Ca3Ag2Al7 in R-3m, crystal structure from r2SCAN by HSE06 + Boltzmann transport with a constant mean free path (remark: the same calculation in r2SCAN missed its lab check; the mean Hall coefficient's sign depends on the scattering that is assumed) -> low-field Hall coefficient R0 for H ∥ a at T = 295 K -0.388 ×10⁻¹⁰ m³/C, ordinary weak-field Hall coefficient at 295 K with the field along the c axis (negative for electron-like carriers) 1.22 ×10⁻¹⁰ m³/C, orientationally averaged weak-field ordinary Hall coefficient at 295 K 0.149 ×10⁻¹⁰ m³/C
D88 Zr5Si3, crystal structure from r2SCAN by HSE06 + Boltzmann transport with a constant mean free path (remark: the same calculation in r2SCAN missed its lab check; a component's sign depends on the scattering that is assumed) -> low-field Hall coefficient R0 for H ∥ a at T = 295 K 0.530 ×10⁻¹⁰ m³/C, ordinary weak-field Hall coefficient at 295 K with the field along the c axis (negative for electron-like carriers) 11.4 ×10⁻¹⁰ m³/C, orientationally averaged weak-field ordinary Hall coefficient at 295 K 4.17 ×10⁻¹⁰ m³/C
Pt2B in P63/mmc, crystal structure from r2SCAN by r²SCAN with spin–orbit coupling + Boltzmann transport with a constant relaxation time (remark: the same calculation in r2SCAN missed its lab check on Hall coefficients for a constant mean free path; the lattice has imaginary phonons at 295 K in one or more functionals) -> low-field Hall coefficient R0 for H ∥ a at T = 295 K 0.197 ×10⁻¹⁰ m³/C, ordinary weak-field Hall coefficient at 295 K with the field along the c axis (negative for electron-like carriers) 0.652 ×10⁻¹⁰ m³/C, orientationally averaged weak-field ordinary Hall coefficient at 295 K 0.349 ×10⁻¹⁰ m³/C
Td-niobium iridium tetratelluride in Pmn21, r²SCAN geometry, a < b < c setting by r²SCAN with spin–orbit coupling + Boltzmann transport with a constant relaxation time (remark: the same calculation in r2SCAN missed its lab check on Hall coefficients for a constant mean free path; without dispersion, so weakly bound layers or chains may lie too far apart; its Fermi surface is small, so slight doping could change this greatly; so anisotropic that a polycrystal's value can lie far from the mean) -> low-field Hall coefficient R0 for H ∥ a at T = 295 K 290 ×10⁻¹⁰ m³/C, low-field Hall coefficient R0 for H ∥ b at T = 295 K 133 ×10⁻¹⁰ m³/C, ordinary weak-field Hall coefficient at 295 K with the field along the c axis (negative for electron-like carriers) -121 ×10⁻¹⁰ m³/C, orientationally averaged weak-field ordinary Hall coefficient at 295 K 101 ×10⁻¹⁰ m³/C